Calculated properties

We ran r2SCAN+rVV10 on La$_{10}$C$_{4}$I$_{15}$ (space group P-1, no. 2) and found that its average Bader charge of La is 1.61 e, its average Bader charge of C is -1.41 e and its average Bader charge of I is -0.70 e. We ran r²SCAN on silver gold fluoride (Ag$_{2}$AuF$_{6}$) (space group C2/c, no. 15) and found that its average Bader charge of Ag is 1.08 e, its average Bader charge of Au is 1.52 e and its average Bader charge of F is -0.61 e. When rubidium copper fluoride (Rb$_{4}$CuF$_{7}$) (space group C2/m, no. 12) is calculated with r²SCAN, the average Bader charge of Rb is 0.90 e, the average Bader charge of Cu is 1.72 e and the average Bader charge of F is -0.76 e. When magnesium manganese chromium oxide (Mg$_{14}$MnCrO$_{16}$) (space group Pmmm, no. 47) is calculated with r2SCAN+U, the average Bader charge of Mg is 1.74 e, the average Bader charge of Mn is 1.47 e, the average Bader charge of Cr is 1.41 e and the average Bader charge of O is -1.71 e. We ran r²SCAN on BiPtAlO6 (space group P-31c) and found that its average Bader charge of Bi is 2.55 e, its average Bader charge of Pt is 1.73 e, its average Bader charge of Al is 2.59 e and its average Bader charge of O is -1.15 e. When barium samarium cobalt oxide (BaSm$_{2}$CoO$_{5}$) (space group Immm, no. 71) is calculated with r2SCAN+U, the average Bader charge of Ba is 1.55 e, the average Bader charge of Sm is 2.12 e, the average Bader charge of Co is 1.31 e and the average Bader charge of O is -1.42 e. We ran r²SCAN on SrMn2Ge2 (space group I4/mmm) and found that its average Bader charge of Sr is 1.38 e, its average Bader charge of Mn is 0.48 e and its average Bader charge of Ge is -1.17 e. We ran r²SCAN on TiTe (space group I41md) and found that its average Bader charge of Ti is 1.22 e and its average Bader charge of Te is -1.22 e. We ran r²SCAN on Pr5Ga3 (space group P4/ncc) and found that its average Bader charge of Pr is 1.03 e and its average Bader charge of Ga is -1.72 e. We ran r2SCAN+rVV10 on Y3TeI7 (space group P3m1) and found that its average Bader charge of Y is 1.94 e, its average Bader charge of Te is -1.12 e and its average Bader charge of I is -0.67 e. When rubidium sodium zinc oxide (RbNaZn$_{3}$O$_{4}$) (space group Cm, no. 8) is calculated with r²SCAN, the average Bader charge of Rb is 0.82 e, the average Bader charge of Na is 0.85 e, the average Bader charge of Zn is 1.23 e and the average Bader charge of O is -1.34 e. When tetragonal Al$_{2}$IrNiCo$_{2}$Fe$_{2}$ (space group P-4m2) is calculated with r²SCAN, the average Bader charge of Fe is 0.46 e, the average Bader charge of Co is -0.61 e, the average Bader charge of Ni is -1.19 e, the average Bader charge of Ir is -2.44 e and the average Bader charge of Al is 1.96 e.